Computed values

## Re2Ga [I4/mmm]
PBE results
energy of formation: 0.01 eV per atom

## rhenium fluoride ReF4 [C2/m]
r2SCAN results
energy of formation: -2.16 eV per atom

## cesium ruthenium oxide CsRuO3 [P6_3/mmc]
r²SCAN+rVV10 results
energy of formation: -1.44 eV per atom

## sodium tantalum sulfide NaTaS3 [C2/m]
r2SCAN results
energy of formation: -1.20 eV per atom

## magnesium manganese cobalt phosphide MgMn3Co3P4 [P-6m2]
PBE results
energy of formation: -0.63 eV per atom

## potassium lithium niobium oxide KLiNb2O6 [P-3]
r²SCAN+rVV10 results
energy of formation: -2.75 eV per atom

## yttrium gold antimonide Y5Au2Sb [I4/mcm]
PBE results
energy of formation: -0.80 eV per atom

## yttrium tungsten nitride YWN3 [Ama2]
r2SCAN results
energy of formation: -1.17 eV per atom

## Gd-Cu compound GdCu [Pm-3m]
r2SCAN results
energy of formation: -0.17 eV per atom

## CsSb2Se4 [P-1]
r2SCAN results
energy of formation: -0.61 eV per atom

## lutetium rhenium boride LuReB4 [Cmmm]
r2SCAN results
energy of formation: -0.64 eV per atom

## beryllium indium iodide BeIn2I6 [P1]
PBEsol results
energy of formation: -0.47 eV per atom

## ScMn8Ge4 [P6/mmm]
r2SCAN results
energy of formation: -0.15 eV per atom

## lithium bismuth palladium oxide LiBiPd2O4 [P4/nmm]
r2SCAN results
energy of formation: -1.15 eV per atom

## thorium iridium silicide ThIr2Si2 [I4/mmm]
r2SCAN results
energy of formation: -0.99 eV per atom

## Pd5Ag3Sn2 [I4/m]
r2SCAN results
energy of formation: -0.34 eV per atom